DFT results

amorphous hydrogenated silicon with 10 at.% hydrogen content (simulated as H12Si108), one Ne atom, one simulation cell's bottleneck, ring of 11 Si atoms, centered 1.47 Å from the closest atom of the pristine glass, closest contact Ne···H = 2.11 Å by r2SCAN on r2SCAN+rVV10 geometries (remark: not checked against measurements; a learned potential made the glass; the top is approximate, as no saddle converged) -> gas permeation barrier, taken as the maximum insertion energy along the easiest path through the glass with respect to the free gas 1.48 eV, bottleneck energy of the easiest diffusion path through the glass, relative to the most stable site 1.29 eV
fluorosilicate glass (SiOF) with 7 atomic percent fluorine (model composition Si36F8O68), one NH3 molecule, at the limiting aperture of a single model cell, centered 2.26 Å from the closest atom of the undeformed glass, with a nearest contact of 2.19 Å from diffusant H to network O by r2SCAN on r2SCAN+rVV10 geometries (remark: not checked against measurements; the glass is a bond-switching model; a lower path may be missing) -> gas permeation barrier, taken as the maximum insertion energy along the easiest path through the glass with respect to the free gas 0.43 eV, bottleneck energy of the easiest diffusion path through the glass, relative to the most stable site 0.72 eV
porous organosilicate glass (SiCOH) with a CH3:Si ratio of 2:3 (Si27C18O45H54 model), one Xe atom, at the limiting aperture of a single model cell, centered 2.52 Å from the closest atom of the undeformed glass, with a nearest contact of 3.04 Å from diffusant Xe to network H by r2SCAN+rVV10 (remark: not checked against measurements; the glass is a bond-switching model; the top is approximate, as no saddle converged) -> gas permeation barrier, taken as the maximum insertion energy along the easiest path through the glass with respect to the free gas -0.11 eV, bottleneck energy of the easiest diffusion path through the glass, relative to the most stable site 0.14 eV, ΔZPE (permeation barrier) 0.01 eV
amorphous SiOCN containing 11 atomic percent hydrogen (modeled as Si40O40N18C10H14), one N2 molecule by rev-vdW-DF2 on r2SCAN+rVV10 geometries (remark: not checked against measurements; the glass is a bond-switching model; for the intact gas, which may also react with the glass) -> median of ETS − E_gas for permeation over 5 cells (TS: highest point of the easiest path through the glass, gas: free-gas reference state) 0.96 eV, median Ea for diffusion (highest transition state on the easiest route through the glass vs. the most stable site, n = 5 cells) 1.26 eV
amorphous-phase InGaZnO4, one He atom, one cell's bottleneck, ring composition 3 Ga, 2 In, 1 Zn, 6 O, center 1.22 Å from the nearest unperturbed host atom, shortest guest–host distance 2.02 Å (He–O) by r2SCAN on r2SCAN+rVV10 geometries (remark: not checked against measurements; a learned potential made the glass; bonds of the glass change) -> gas permeation barrier, taken as the maximum insertion energy along the easiest path through the glass with respect to the free gas 1.54 eV, bottleneck energy of the easiest diffusion path through the glass, relative to the most stable site 1.41 eV
hydrogenated amorphous silicon nitride (SiN:H) with 20% H (modelled as Si44N62H26), one triplet O2 molecule by rev-vdW-DF2 on r2SCAN+rVV10 geometries (remark: not checked against measurements; the glass is a bond-switching model; the search can miss sites where the gas takes an electron or reacts; for the intact gas, which may also react with the glass; may be too low, as a cell with no path isn't counted; in some cells the gas is partly an ion, which semilocal DFT favours, or some of the gas's spin passes to the glass) -> median of ETS − E_gas for permeation over 4 cells (TS: highest point of the easiest path through the glass, gas: free-gas reference state) 1.82 eV, median Ea for diffusion (highest transition state on the easiest route through the glass vs. the most stable site, n = 4 cells) 1.68 eV
amorphous-phase SiO2, one NH3 molecule, at the bottleneck of one simulation cell, within a ring of 9 Si and 9 O, centered 2.48 Å from the nearest atom of the unperturbed glass, shortest contact H···O 2.27 Å by rev-vdW-DF2 on r2SCAN+rVV10 geometries (remark: not checked against measurements; a learned potential made the glass) -> gas permeation barrier, taken as the maximum insertion energy along the easiest path through the glass with respect to the free gas 0.06 eV, bottleneck energy of the easiest diffusion path through the glass, relative to the most stable site 0.90 eV
P2O5-SiO2 glass with an atomic ratio Si:P of 8:1 (model composition Si32P4O74), one H2 molecule, bottleneck of one cell, ring = 9 Si + 1 P + 10 O, d(bottleneck center–nearest atom) = 2.13 Å in the unperturbed host, guest–host d_min = 2.35 Å for H···O by PBE0-D3(BJ) on r2SCAN+rVV10 geometries (remark: not checked against measurements; the glass is a bond-switching model) -> gas permeation barrier, taken as the maximum insertion energy along the easiest path through the glass with respect to the free gas 0.21 eV, bottleneck energy of the easiest diffusion path through the glass, relative to the most stable site 0.35 eV